amorphous indium gallium oxide with an atomic In:Ga ratio of 1:2, O atom (bonded to 1 In and 2 Ga; 2.63 Å from the defect) (the lower in shift of 2 such) at an O vacancy holding two H (charge 0; as two H on metals; the missing O was bonded to 3 Ga; nearest metals Ga at 1.9 Å, Ga at 2.3 Å, Ga at 2.4 Å, Ga at 2.9 Å and Ga at 3.0 Å) by r2SCAN (remark: not checked against measurements; a learned potential made the glass; with the core hole its sign may differ) → initial-state O 1s binding-energy shift (relative to its element's mean in the defect-free film) -0.10 eV, initial-state O 1s binding-energy shift (relative to the same atom without the defect) 0.30 eV
near-interface Si vacancy in Si3N4/Si(001), 1.2 Å into the Si from interface 1, at a site bonded to 2 N + 2 Si by TASK (remark: one site in one model; the defect moves or rebonds away from this site; includes a wider rearrangement of the stack; its rebonding leaves an atom further out short of a bond; the same calculation in HSE06 missed its lab check) → effective correlation energy U (charge -1) 0.67 eV
β-Si3N4(0001) with 6.0 NH2 and 6.0 NH per nm², band of the antisymmetric Si-N stretch of NH bonded to two Si (one mode per cell) at the reacting site before the step N-H* + HfCl4 → N-HfCl3* + HCl, 1.5 nm² cell by r2SCAN+rVV10 (remark: such values missed their lab check in r2SCAN+rVV10; less sure, as it couples to atoms that were held) → harmonic wavenumber 950 cm-1
Ta-doped ferromagnetic Ni(111) (one Ni site substituted, 2.0 Å below the surface) by r2SCAN+rVV10 on rescaled rev-vdW-DF2 geometries (remark: the same calculation in rev-vdW-DF2 missed its lab check on pure metals) → substitution energy (Ta taken from solid Ta, Ni returned to ferromagnetic solid Ni) -0.70 eV, segregation energy (from the like site 4.0 Å deep, negative if this site is favored) -0.19 eV
TiN (space group Fm-3m), cleavage along a (100) plane doped with Cl at N sites, 2.79 Cl per nm² or 1 per 4 primitive cells of the plane, neutral cell, cut between atomic planes 2.12 Å apart, with Ti and N outermost on both sides by PBEsol on rescaled r2SCAN geometries (remark: not checked against measurements) → change in the rigid work of separation per Cl atom (from the pure crystal's) -1.40 eV, peak traction (in rigid separation, estimated at r2SCAN's peak opening) 27.7 GPa, relative change in the peak traction (from the pure crystal's, estimated at r2SCAN's peak opening) -17.4 %
monoclinic HfO2 (space group P21/c), In on Hf's site next to interstitial H, charge +1, spin 1/2, about C1 symmetry, nucleus: O with 2 Hf at 2.06 to 2.09 Å and 1 In at 2.07 Å, 2.72 Å from the atom with the most spin by PBEsol on HSE06 geometries → isotropic ¹⁷O hyperfine coupling a -4.82 MHz, axial ¹⁷O hyperfine coupling b (A∥ = a + 2b) -6.04 MHz, quadrupole coupling eQVzz/h of ¹⁷O -2.73 MHz, net spin on the atom (in its Voronoi cell) 0.037 electrons
sublimation 1/2 Li2(C11H26N3)2(s) → LiC11H26N3(g) (C11H26N3 has SMILES CN(C)CCN(C)CC[N-]C(C)(C)C), molecular crystal, space group P21/c, 4 formula units per primitive cell, an ordered model of a disordered crystal by r2SCAN+rVV10//rev-vdW-DF2 (remark: the same calculation in rev-vdW-DF2 missed its lab check on differences between like compounds) → static sublimation energy (no vibrations) 146.6 kJ/mol, sublimation enthalpy at 298 K (estimated as the static energy minus 2RT) 141.6 kJ/mol
beta-Ga2O3 (space group C2/m), Se_O center, on the O site with 4 Ga neighbours at a mean 2.01 Å, net spin 1 μB at charge +5 and 0 μB at charge +4 by HSE06 (remark: it has rearranged away from the named sites; one charge is never the lowest (negative U); an unsure charge correction; from an extrapolated curve; such barriers missed their lab check, and real ones can be far lower) → classical capture barrier from the configuration-coordinate curves (electron capture at charge +5) 0.77 eV